Crystal & Space group & System & Theory & Remark & Result \\
\hline
Mg-substituted polar orthorhombic HfO2 with Mg on 3.12% of cation sites and 1.56% of the O sites vacant to compensate it & - & (001) film with εxx = εyy = +3% in the film plane, one Hf31MgO63 SQS supercell, homogeneous reversal, former spacer layers carrying the polarization afterwards and former polar layers acting as spacers & r2SCAN+rVV10 & - & mean travel of the anions relative to the cations 0.466 Å; effective charge of an anion over its travel -1.82 e \\
amorphous InZnO_x (In/Zn = 1/1) & - & Zn atom (bonded to 5 O at 1.98 to 2.30 Å), quenched sample no. 2, free of defects & LAK on r2SCAN geometries & such values missed their lab check; a learned potential made the glass; the sign means little, as η is near 1 & quadrupole coupling C_Q of ⁶⁷Zn -15.0 MHz \\
the reaction Cu(hfac)2* → Cu(CF3C(O)CC(CF3)O)(hfac)* + H* on Cu(111) & - & hfac: hexafluoroacetylacetonate & harmonic transition-state theory on RPBE//rev-vdW-DF2 & the barrier may be too low, as DFT didn't follow the whole path & log10 of the backward rate constant in s⁻¹ (300 °C, per site at unit coverages) 7.6; log10 of the reaction probability per collision from the gas (300 °C) -21.7 \\
Sr adatom on free-standing monovacancy graphene (one C atom missing) & - & - & r2SCAN+rVV10 & this method missed its lab check & binding energy (at its deepest site, against the free atom, positive if bound) 3.53 eV; energy relative to the free atom (at the transition state for passing through) 3.66 eV; energy relative to bulk Sr (at its deepest site) -1.55 eV; energy relative to bulk Sr (at the transition state for passing through) 5.64 eV; energy relative to an adatom on the pristine sheet (at its deepest site) -2.27 eV; energy relative to an adatom on the pristine sheet (at the transition state for passing through) 4.91 eV \\
Cl-decorated Σ9 (221)[1-10] symmetric tilt grain boundary in fcc Ir & - & on Ir sites, solute coverage 4.51 atoms/nm² & PBEsol + spin-orbit coupling + Landauer transport & the same calculation in r2SCAN missed its lab check on pure metals' clean boundaries; the solute changed the boundary's structure; may not be converged & specific resistance added to the clean boundary's 0.086 fΩ m²; specific resistance 0.757 fΩ m²; mean electron reflection probability 58.7 %; Landauer conductance per area 0.7746 ×10¹⁵ S/m² \\
electron-impact cracking of ZnCl(OH) gas to ZnCl⁺ + OH + 2e⁻ & - & - & PBE0-D3(BJ)//ωB97X-D3(BJ) & not checked against measurements & thermochemical threshold energy at 0 K 12.94 eV \\
Ge•(Si₂Ge) dangling bond near the relaxed Si0.25Ge0.75(001)/SiO2 boundary & - & 1.4 Å into the Si0.25Ge0.75 from interface 1, total charge +1, reaction: Ge-H + H in a bond of the channel → bare Ge + H2 & r2SCAN & one path at one site in one model; the same calculation in HSE06 missed its lab check & energy of the transition state relative to the neutral dangling bond alone, H2 in the gas and a hole at the valence edge of Si0.25Ge0.75 1.26 eV; energy of the final state relative to the neutral dangling bond alone, H2 in the gas and a hole at the valence edge of Si0.25Ge0.75 0.38 eV \\
gas-phase dissociation Hf(iPr)(OMe)3⁺ → Hf(iPr)(OMe)2⁺ (rearranged) + OCH3 & - & - & ωB97M-V//ωB97X-D3(BJ) & not checked against measurements & dissociation energy at 0 K 3.56 eV \\
the gas-phase abstraction Nb((CH3)3CN)(N(CH3)2)3 + H → Nb(CH3C(CH2)(CH3)N)(N(CH3)2)3 + H2 & - & - & ωB97X-D3(BJ) & - & activation entropy at 298 K and 1 bar (from separated reactants, doublet path) -81.4 J/(mol K); zero-point contribution to the activation enthalpy (from separated reactants, doublet path) -6.8 kJ/mol \\
hafnium(IV) oxide (HfO2) & Pca21 & Ar_i defect & HSE06 & the carriers may be the host's own; a lower state may be missing; the host's gap may be too narrow; the guest may have taken a host atom's site; this method missed its lab check & transition level above valence band (+2/0) 1.68 eV; transition level below conduction band (+2/0) 4.39 eV \\
4H-carborundum & - & H_C defect, 2a site, 4-fold coordinated by Si, average neighbour distance 1.89 Å, at the chemical potentials giving the lowest formation energy, μ_H = -0.71 eV and μ_C = -0.59 eV referenced to the elements & r2SCAN with HSE06 band edges & not checked against measurements & formation energy with Fermi level at valence band top (charge +2) 2.17 eV; formation energy with Fermi level at valence band top (charge +1) 3.00 eV; formation energy with Fermi level at valence band top (charge 0) 5.02 eV; formation energy with Fermi level at valence band top (charge -1) 7.75 eV; formation energy with Fermi level at valence band top (charge -2) 11.07 eV; formation energy with Fermi level in mid gap 4.56 eV \\
Al in place of one Ti atom 4.2 Å below the TiN(100) surface & - & - & rev-vdW-DF2 & - & height of Al above the clean surface's top atoms -4.29 Å; displacement of Al from the lattice site 0.05 Å; distance from Al to the nearest N 2.03 Å; Bader charge of Al 2.42 e; largest displacement of a host atom 0.08 Å \\
underdense amorphous InGaZnO4 of density 5.24 g/cm³ & - & O atom (bonded to 2 Ga and 1 Zn; 2.96 Å from the defect) at an O vacancy (charge 0; the missing O was bonded to 2 In and 2 Zn; nearest metals In at 1.8 Å, In at 2.2 Å, Zn at 2.5 Å and Zn at 2.6 Å) & r2SCAN & such values missed their lab check; a learned potential made the glass & quadrupole coupling C_Q of ¹⁷O 3.93 MHz; field-gradient asymmetry η 0.89 \\
reaction Cu(hfac)(vtms)* → Cu(vtms)* + hfac* on Al-terminated θ-CuAl2(001) precovered with 15.9 Al per nm² & - & 1.83 nm² cell, hfac: hexafluoroacetylacetonate, vtms: vinyltrimethylsilane, SiC5H12 & harmonic transition-state theory on r2SCAN+rVV10//rev-vdW-DF2 & the same calculation in rev-vdW-DF2 missed its lab check on clean surfaces' barriers; the surface itself rearranges; a bond is so stretched that an adsorbate may be little more than its pieces; an adsorbed state may be short-lived; it may split as it lands; the saddle has no imaginary mode on a rigid slab; may be too fast, as any rise to the separated fragments isn't counted & log10 of the forward rate constant in s⁻¹ (200 °C) 12.4; log10 of the forward rate constant in s⁻¹ (300 °C) 12.4; log10 of the forward rate constant in s⁻¹ (400 °C) 12.4 \\
polar o-HfO2 with 6.25% of the cations replaced by Ce & - & (001) film with εxx = εyy = -2% in the film plane, one Hf30Ce2O64 SQS supercell, homogeneous reversal, former spacer layers carrying the polarization afterwards and former polar layers acting as spacers & r2SCAN+rVV10 & not checked against measurements & switching barrier 74.3 meV per formula unit; energy of the reversed state relative to the start, with the dopants left in place 0.0 meV per formula unit; spontaneous polarization (half the charge switched along c) 57.4 μC/cm² \\
C2H5* + O* → CH3CH* + OH* on Mo(110) & - & - & rev-vdW-DF2 & - & C-H distance in the transition state (breaking bond) 1.56 Å; H-O distance in the transition state (forming bond) 1.22 Å; magnitude of the transition state's imaginary frequency (rigid slab) 1412 cm-1; net Bader charge on the adsorbate in the transition state -1.45 e; zero-point correction to the forward barrier -0.14 eV \\
aqueous half-reaction [Au(OH)(H2O)3]²⁺ + 2 e⁻ ⇌ [Au(OH)(H2O)] + 2 H2O & - & - & DLPNO-CCSD(T)/CBS//B3LYP-D4 plus ωB97M-V/SMD solvation with no outer waters and a literature proton hydration energy & the same calculation in ωB97M-V/SMD missed its lab check; the method's mean absolute error on like measurements is 0.29 V & standard reduction potential vs SHE 1.74 V \\
gaseous AgI & - & name: silver monoiodide & ωB97M-V//ωB97X-D3(BJ) & not checked against measurements & adiabatic electron affinity 1.46 eV \\
amorphous 2:1:2 indium-gallium-zinc oxide & - & O atom (bonded to 3 In and 1 Ga; 2.84 Å from the defect) at an O vacancy holding two H (charge 0; as two H on metals; the missing O was bonded to 2 In, 1 Ga and 1 Zn; nearest metals Zn at 1.9 Å, In at 2.2 Å, Ga at 2.3 Å, In at 2.6 Å and Zn at 3.1 Å) & r2SCAN & not checked against measurements; a learned potential made the glass; includes a lasting rearrangement of the glass; with the core hole its sign may differ & initial-state O 1s binding-energy shift (relative to its element's mean in the defect-free film) 0.39 eV; initial-state O 1s binding-energy shift (relative to the same atom without the defect) 0.26 eV \\
amorphous InGaO_x (In/Ga = 1/1) & - & O atom (neighbours Ga at 1.95 Å (which has 5 O), In at 2.03 Å (3 O), In at 2.17 Å (5 O); 2.75 Å from the defect) at an O vacancy (charge +1; the missing O was bonded to 1 In and 2 Ga; nearest metals In at 1.5 Å, Ga at 1.8 Å, Ga at 3.5 Å, Ga at 3.5 Å and In at 3.5 Å) & LAK on r2SCAN geometries & a learned potential made the glass; this form is never the stable one in HSE06 & net s spin on the atom (in its PAW sphere) 0.004 electrons; net p spin on the atom (in its PAW sphere) 0.057 electrons \\
adsorbed GeCl4 on unpassivated Ge(100) with a p(2×2) buckled-dimer reconstruction & - & adsorbed without dissociation, 0.78/nm² & HSE06-D3//r2SCAN+rVV10 & the same calculation in r2SCAN+rVV10 missed its lab check; at best metastable, as a reacted form is lower in r2SCAN+rVV10 & adsorption energy (negative if bound) -0.65 eV \\
(Ta, N)-codoped TiO2 in the α-PbO2 structure (1 Ta_Ti + 1 N_O in 16 f.u.) & - & stress-free, lowest-energy arrangement identified & HSE06 on r2SCAN+rVV10 geometries & the same calculation in r2SCAN+rVV10 missed its lab check; these methods wrongly put other TiO2 phases below rutile; the α-PbO2-type cell's phonons weren't tested & energy relative to the rutile phase -8.3 meV per formula unit \\
amorphous GaZnO_x (Ga/Zn = 2/1) & - & Ga atom (with a share of the trapped electrons; neighbours O at 1.81, 1.93 and 1.99 Å; nearest metal Ga at 2.59 Å; 1.4 Å from the defect) at an O vacancy (charge 0; the missing O was bonded to 2 Ga and 2 Zn; nearest metals Ga at 1.4 Å, Ga at 1.6 Å, Zn at 2.1 Å, Zn at 2.6 Å and Ga at 3.4 Å) & LAK on r2SCAN geometries & such values missed their lab check; a learned potential made the glass & quadrupole coupling C_Q of ⁷¹Ga -24.9 MHz; field-gradient asymmetry η 0.58 \\
electron-attachment-induced cleavage of vapor-phase HfCl2I into neutral HfClI and the atomic chlorine anion & - & - & ωB97M-V//ωB97X-D3(BJ) & not checked against measurements; spin-contaminated & thermochemical threshold energy at 0 K 1.48 eV \\
monoclinic P21/c Hf0.5Zr0.5O2 doped with 6.25% Ti on the cation sites & - & coherent with the (111) plane of the polar phase at -2% biaxial strain, in its own most stable orientation, one SQS supercell (Hf15Zr15Ti2O64) & HSE06 on r2SCAN+rVV10 geometries & not checked against measurements; the monoclinic phase is strongly distorted & calculated band gap (counting any defect levels) 5.05 eV \\
GaAs & F-43m & cleavage on the (110) plane, cut between atomic planes 2.00 Å apart, with Ga and As outermost on both sides & r2SCAN & - & density of broken bonds 8.8 per nm²; longitudinal elastic stiffness along the plane's normal 143 GPa \\
copper cluster containing 5 atoms, supported on cobalt(0001) & - & energetically preferred 3D or upright adsorption geometry & RPBE & - & shortest Cu-Cu distance within the cluster 2.48 Å; shortest distance to a surface Co atom 2.45 Å; net Bader charge on the cluster -0.05 e; net Hirshfeld spin moment on the cluster 0.0 μB; adhesion energy against the free cluster frozen in this shape (positive if bound) 6.52 eV \\
Ta(HBr)N adsorbed on the nitrogen-terminated (10-11) face of epsilon-phase TaN & - & - & r2SCAN+rVV10//rev-vdW-DF2 & the same calculation in rev-vdW-DF2 missed its lab check & formation energy (against Ta(s), HBr(g), NH3(g) and H2(g)) -1.06 eV \\
the gas-phase reaction WO2F2 + H2 → WO2HF + HF & - & - & CCSD(T)//PBE0-D3(BJ) & not checked against measurements & activation enthalpy at 298 K (one step, from separated reactants) 141.3 kJ/mol \\
o-Hf0.5Zr0.5O2(100)/a-SiO2 heterostructure & - & O atom (bonded to 2 Zr at 2.02 to 2.23 Å and 1 Hf at 2.11 Å; 3.0 Å from the defect's centre; 1.8 Å into the orthorhombic Hf0.5Zr0.5O2 from the interface) at an O vacancy (charge 0; 0.3 Å into the orthorhombic Hf0.5Zr0.5O2 from the interface) in a stack & HSE06 ΔSCF & atoms' shifts narrowly missed their lab check; one small model of the interface; the alloy is an ordered stand-in & core-level O 1s binding-energy shift (relative to the mean line inside the orthorhombic Hf0.5Zr0.5O2 without the defect) -0.09 eV \\
Si-N cleavage reaction in the SiN_x wet etch by aqueous HF (model cluster Si(NHSiH3)2(NH2)-NHSiH3) & - & 3 added explicit waters, c(etchant) = 1 mol/L, along the associative path & PBE0-D3(BJ)/SMD//B3LYP-D4 & this method missed its lab check & Gibbs energy of the product complex relative to the separated reactants (25 °C) -63.7 kJ/mol \\
gas-phase DEA channel In(SiH3)2 + e⁻ → In(SiH3)⁻ + SiH3 & - & - & PBE0-D3(BJ)//ωB97X-D3(BJ) & not checked against measurements & thermochemical threshold energy at 0 K 0.51 eV \\